excess B atom in non-crystalline Ru80P20, largest-void insertion with ionic relaxation, mean of the per-site values | RPBE on r2SCAN geometries (remark: not checked against measurements; a learned potential made the glass; some hops end in hardly any well) | dissolution energy at the saddle point of the lowest-barrier hop, relative to bulk B: 0.44 eV